Computed values

Q: What does GGA-PBE give for CdHgZn₂Te₄ in No. 8 (uniaxial strain ∥ [010]: +3%, transverse dimensions constant) (remark: doubtful: the gap is so narrow that the bands may be inverted)?
A: The hole effective mass (harmonic mean over directions) is 0.068 m_0.

Q: What does GGA-PBE give for Al₄P₃As in No. 160 (-1% [11̄00] uniaxial strain)?
A: The hole effective mass (harmonic mean over directions) is 0.338 m_0, the E(ε) − E(0) is 0.835 meV/atom and the axial stress under uniaxial loading (tensile positive) is -1.199 GPa.

Task: estimate the GLLB-SC result for GeSi₃C₄ in No. 156 (uniaxial strain ∥ [0001]: +1.5%, transverse dimensions constant).
Answer: hole effective mass (harmonic mean over directions) 0.662 m_0

Task: estimate the GGA-PBEsol result for Sr₃HfTiO₇ in No. 107.
Answer: hole effective mass (harmonic mean over directions) 1.385 m_0

Q: What does GGA-PBEsol give for Ca₃LaTa₃O₁₂ in No. 160?
A: The hole effective mass (harmonic mean over directions) is 1.347 m_0.

Task: estimate the PW91 result for Y₂ScInN₄ in No. 12.
Answer: hole effective mass (harmonic mean over directions) 0.654 m_0

Task: estimate the LDA result for MgBi₂TiO₆ in No. 146 ((0001) plane strained biaxially by +1.6%, remaining dimensions unchanged) (remark: doubtful).
Answer: hole effective mass (harmonic mean over directions) 1.478 m_0

Task: estimate the r²SCAN result for YGaN₂ in No. 26.
Answer: hole effective mass (harmonic mean over directions) 1.054 m_0

Q: What does PW91 give for Mg₂Cd₂Te₃Se in No. 5 (-0.5% (001) biaxial strain)?
A: The hole effective mass (harmonic mean over directions) is 0.304 m_0.

Task: estimate the PBE+D3 result for ilmenite sodium bismuthate in No. 148 (+5.4% shear, axes [112̄0] and [11̄00]) (remark: doubtful).
Answer: hole effective mass (harmonic mean over directions) 5.337 m_0

Task: estimate the SCAN result for SnGeSi2O8 in Cmmm.
Answer: hole effective mass (harmonic mean over directions) 1.387 m_0

Q: What does r²SCAN give for LuGa₂AlO₆ in No. 146?
A: The hole effective mass (harmonic mean over directions) is 2.065 m_0.